Computed values

| Crystal | Symmetry | System | Method | Remark | Substitutional energy [eV] |
|---|---|---|---|---|---|
| gamma-TiAl | P4/mmm | Ge substituting for Al, 1 in 16 | MACE-MPA-0 (machine-learned potential) | - | -0.25 |
| Cu<sub>3</sub>AsS<sub>2</sub>Se<sub>2</sub> | No. 42 | Sb<sub>As</sub>, 1 in 4 | PET-OMAD-S (machine-learned potential) | - | -0.15 |
| rock-salt zirconium carbide | No. 225 | Na<sub>Zr</sub>, 1 in 16 | HSE06 | - | 8.10 |
| Sn<sub>3</sub>Si<sub>5</sub> | No. 121 | Bi<sub>Sn</sub> (site 2 of 2), 1 in 15 | PBEsol | doubtful | 0.99 |
| RbK2SbBr6 | R3 | S substituting for Br (site 2 of 2), 1 in 18 | r2SCAN+D3(BJ)-ATM | doubtful: it includes the strain energy of another functional's geometry | 2.25 |
| Sn<sub>2</sub>Ge<sub>2</sub>STe<sub>3</sub> | No. 160 | In<sub>Sn</sub> (3-fold site), 1 in 8 | r2SCAN | - | -0.14 |
| Si<sub>6</sub>CGe<sub>5</sub> | No. 21 | Ga<sub>Si</sub> (next to 1 C), 1 in 12 | r2SCAN | - | 0.10 |
| orthorhombic tin monosulfide | No. 62 | Be<sub>Sn</sub>, 1 in 16 | AM05 | doubtful: it includes the strain energy of another functional's geometry | -0.16 |
| antiperovskite Ba<sub>3</sub>SnO | No. 221 | Se<sub>O</sub>, 1 in 8 | HSE06 | - | 2.52 |
| TaRhP | Pnma | S substituting for P, 1 in 8 | r2SCAN | - | 1.40 |
| La2Cr2C3 | C2/m | Mo substituting for Cr, 1 in 8 | LDA | doubtful: it includes the strain energy of another functional's geometry | 0.32 |
| cubic dititanium carbide | - | As<sub>Ti</sub>, 1 in 32 | r2SCAN+SOC | - | 3.06 |
| chalcopyrite AGSe | No. 122 | Cu<sub>Ga</sub>, 1 in 8 | TM | doubtful: it includes the strain energy of another functional's geometry | 2.13 |
| Ruddlesden-Popper Ba<sub>2</sub>ZrO<sub>4</sub> | No. 139 | Sc<sub>Ba</sub>, 1 in 10 | PBEsol | - | 1.35 |
| W<sub>3</sub>MoGeSi<sub>7</sub> | No. 44 | Zr<sub>W</sub> (next to 1 Ge and 9 Si), 1 in 9 | r2SCAN+SOC | doubtful: it includes the strain energy of another functional's geometry | 0.29 |
| Cr<sub>2</sub>Rh | No. 227 | vanadium on the Cr site, 1 in 16 | BLYP | doubtful: it includes the strain energy of another functional's geometry | -0.34 |